Computed values

Formula & Symmetry & Case & Functional & Remark & Result \\
\hline
γ-InSe & R3m & Au substituting for In (site 2 of 2), 25% Au & HSE06 & - & calculated energy gap between occupied and unoccupied states 0.000 eV; total magnetic moment per cell 0.002 μ_B; largest on-site spin moment 0.002 μ_B \\
ZrSn3Se8 & P2/m & Bi substituting for Se (site 1 of 3), 1 in 16 & r2SCAN+D3(BJ) & - & calculated energy gap between occupied and unoccupied states 0.000 eV \\
KAuSe (potassium gold selenide) & Cmcm & mercury incorporated on the gold sublattice, 1/8 substitution & r2SCAN+rVV10 & - & calculated energy gap between occupied and unoccupied states 0.293 eV \\
GaAl3Sb4 & I-42m & neutral Sb vacancy, 32-atom cell & r2SCAN+SOC & - & calculated energy gap between occupied and unoccupied states 0.000 eV \\
W9Tl2Si16 (tungsten thallium silicide) & P1 & long dopant–dopant distance & AM05 & - & calculated energy gap between occupied and unoccupied states 0.000 eV \\
Sn3Ge8Si & Cm & neutral germanium-site vacancy (site 8 of 8), 36 atoms/cell & r²SCAN & - & calculated energy gap between occupied and unoccupied states 0.000 eV \\
hexagonal GST147 & P-3m1 & palladium incorporated on the antimony sublattice (site 2 of 2), 1/16 substitution & MS-B86bl & doubtful: the moment doesn't fit the electron count, so bands are partly filled on this k-mesh & calculated energy gap between occupied and unoccupied states 0.000 eV \\
tetragonal strontium titanium trioxide & I4/mcm & lithium incorporated on the titanium sublattice, 1/8 substitution & PBE0 & - & calculated energy gap between occupied and unoccupied states 0.000 eV; total magnetic moment per cell 3 μ_B; largest on-site spin moment 0.430 μ_B \\
Ga8PAs4Sb3 & R3m & - & r²SCAN & - & calculated energy gap between occupied and unoccupied states 0.000 eV \\
Sb2Se & P-3m1 & neutral selenium-site vacancy (6-fold site), 36 atoms/cell & HSE06+D3(BJ) & - & calculated energy gap between occupied and unoccupied states 0.000 eV \\
Ga6P2AsSb3 & P3m1 & germanium incorporated on the antimony sublattice (site 2 of 3), 1/9 substitution & r²SCAN & - & calculated energy gap between occupied and unoccupied states 0.000 eV \\
LiTaCoAl intermetallic & F-43m & neutral tantalum antisite on the lithium site, 32 atoms/cell & DD-RSH-CAM & doubtful: the moment doesn't fit the electron count, so bands are partly filled on this k-mesh & calculated energy gap between occupied and unoccupied states 0.000 eV; total magnetic moment per cell 7.498 μ_B; largest on-site spin moment 2.007 μ_B \\
MgV2HfO6 & R3 & Zr substituting for Hf, 1 in 4 & HSE06 & - & calculated energy gap between occupied and unoccupied states 2.298 eV; total magnetic moment per cell 16 μ_B; largest on-site spin moment 1.667 μ_B \\
GaAl2As2Sb & P1 & germanium incorporated on the gallium sublattice (next to 3 As and 1 Sb), 1/4 substitution & r2SCAN+SOC & - & calculated energy gap between occupied and unoccupied states 0.000 eV \\
rock salt strontium monoxide & Fm-3m & vanadium incorporated on the strontium sublattice, 1/16 substitution & HSE06 & - & calculated energy gap between occupied and unoccupied states 2.622 eV; total magnetic moment per cell 3 μ_B; largest on-site spin moment 2.629 μ_B \\
RbAuTe (rubidium gold telluride) & P6_3/mmc & barium incorporated on the rubidium sublattice, 1/8 substitution & LDA & - & calculated energy gap between occupied and unoccupied states 0.000 eV \\
Ga2AlP2As & P3m1 & sulfur incorporated on the phosphorus sublattice (site 3 of 4), 1/12 substitution & HSE06 & - & calculated energy gap between occupied and unoccupied states 0.000 eV \\
Y2Ru3Ge5 (yttrium ruthenium germanide) & C2/c & tin incorporated on the germanium sublattice (4-fold site), 1/20 substitution & HSE06 & - & calculated energy gap between occupied and unoccupied states 0.091 eV \\
InAl4BAs6 & P3m1 & zinc incorporated on the indium sublattice, 1/4 substitution & PBE0-1/3 & - & calculated energy gap between occupied and unoccupied states 0.000 eV \\
ZrSnS2Se2 & C2/m & tellurium incorporated on the selenium sublattice (next to 1 Sn and 2 Zr), 1/8 substitution & SOGGA & - & calculated energy gap between occupied and unoccupied states 0.000 eV \\
MgNiP2O7 & C2 & neutral oxygen-site vacancy (site 3 of 4), 33 atoms/cell & DD-r2SCANH & - & calculated energy gap between occupied and unoccupied states 5.850 eV; total magnetic moment per cell 6 μ_B; largest on-site spin moment 1.825 μ_B \\
Al7GeC4O4 & R3m & middle one of the dopant pairs & LDA & - & calculated energy gap between occupied and unoccupied states 0.000 eV \\
M-type lutetium orthotantalate & - & gold incorporated on the tantalum sublattice, 1/4 substitution & r²SCAN & - & calculated energy gap between occupied and unoccupied states 1.753 eV \\
moissanite-6H (carborundum) & - & germanium incorporated on the carbon sublattice (site 1 of 3), 16.7% Ge doping & r²SCAN & - & calculated energy gap between occupied and unoccupied states 0.000 eV \\